Simulation summary

r²SCAN with a full core hole gives an O atom (neighbours Zn at 1.91 Å (which has 3 O), Ga at 1.93 Å (4 O), Zn at 2.12 Å (4 O), In at 2.26 Å (5 O); 2.48 Å from the defect) at an O vacancy (charge +2; the missing O was bonded to 2 In and 1 Zn; nearest metals In at 2.2 Å, In at 2.4 Å, Zn at 2.6 Å, Zn at 3.7 Å and Zn at 3.7 Å) in a-InGaZnO4 at a low density of 5.53 g/cm³ (1 eV broadening, energies calibrated against the measured ZnO peak) (remark: such values missed their lab check; a learned potential made the glass) an E_onset (O K-edge, σ = 0.25 Mb) of 532.12 eV, an O K-edge XAS intensity-weighted average energy (IWAE, 528–548 eV) of 538.28 eV, an E_peak (O K-edge XAS, peak 1 of 2) of 535.1 eV and an energy of the 2nd of 2 peaks in the O K-edge XANES of 539.2 eV. r²SCAN with half a core hole predicts that an O atom (neighbours Ga at 1.86 Å (which has 4 O), Ga at 1.90 Å (5 O), In at 2.07 Å (5 O); 3.8 Å from the defect) at an O vacancy (charge 0; the missing O was bonded to 1 In and 2 Ga; nearest metals Ga at 1.7 Å, In at 1.8 Å, Ga at 2.4 Å, Ga at 3.4 Å and Ga at 3.4 Å) in amorphous In-Ga mixed oxide with a molar In-to-Ga ratio of 1:2 (1 eV broadening, energies calibrated against the measured ZnO peak) (remark: such values missed their lab check; a learned potential made the glass; it may ionize in a larger cell) has an E_onset (O K-edge, σ = 0.25 Mb) of 532.63 eV, an O K-edge XAS intensity-weighted average energy (IWAE, 528–548 eV) of 539.27 eV and an energy position E_max of the only O K-edge XAS maximum of 537.4 eV. r²SCAN with a full core hole gives an O atom (neighbours Ga at 1.84 Å (which has 5 O), In at 2.06 Å (7 O), In at 2.13 Å (6 O)) in amorphous In-Ga mixed oxide with a molar In-to-Ga ratio of 2:1 (pristine, quenched model 2, 1 eV broadening, energies calibrated against the measured ZnO peak) (remark: such values missed their lab check; a learned potential made the glass) an E_onset (O K-edge, σ = 0.25 Mb) of 531.87 eV, an O K-edge XAS intensity-weighted average energy (IWAE, 528–548 eV) of 538.88 eV, an E_peak (O K-edge XAS, peak 1 of 4) of 533.3 eV, an energy of the 2nd of 4 peaks in the O K-edge XANES of 535.2 eV, an energy of the 3rd of 4 absorption maxima at the oxygen K edge of 540.7 eV and an energy of the 4th of 4 peaks in the oxygen K-edge X-ray absorption spectrum of 543.7 eV.